Computed values

With GLLB-SC, we obtain for cubic BaCl₂ (space group Fm3̄m) (+1.5% strain along [001], no Poisson relaxation) (remark: doubtful) an electron band mass of 0.44 m_0. With GGA-PBE, we obtain for BaB2C6 (space group Amm2) a hole effective mass m_h* harmonically averaged over directions of 0.280 m_0. Calculations on MoWSe₃Te (space group P3m1) with r²SCAN (remark: doubtful: it includes the strain energy of another functional's geometry) yield a formation enthalpy of -0.51 eV atom⁻¹. Calculations on VErO₄ (space group I4̄m2) (constrained to the ErTaO₄ lattice) with r²SCAN yield a density of states N(E) averaged over approximately E_F ± 0.2 eV of 0.924 states/eV per atom, a spin polarization near E_F of -96.74 % and a largest single-site spin moment (m_max) of 2.927 μ_B. With PBE0@PBE, we obtain for NaNbN2 (space group R-3m) (+2% uniaxial strain along [1-100], other dimensions held) a calculated E_g^dir of 3.006 eV. With HSE, we obtain for AlBAs2 (space group P3m1) a calculated bandgap of 1.02 eV. Calculations on Hg2B (space group P42/mnm) with GGA-PBE yield a V/N of 19.4 Å³/atom. With r²SCAN, we obtain for a two-dimensional structure of MoWSe₄ an electron affinity χ of 3.86 eV. With GGA-PBEsol, we obtain for Al₆CuNi₅ (space group Cmmm) a formation enthalpy of -0.61 eV atom⁻¹. With PBE+U, we obtain for YAgCr2O6 (space group Pmn21) a largest single-site spin moment (m_max) of 2.770 μ_B. Calculations on a two-dimensional structure of Mo₂SSe₃ with LDA (remark: doubtful) yield an electron affinity χ of 3.73 eV. Calculations on NbTaK₂O₆ (space group Amm2) ((001) biaxial strain, ε = +0.75%) with GGA-PBEsol yield a strain energy of 1.705 meV/atom and a ⟨σ_∥⟩ (tension positive) of 3.103 GPa.